Q: What does r2SCAN+D3(BJ) give for WMoSSe3 (Cm) (remark: doubtful)?
A: The mean electron mass is 0.58 electron masses.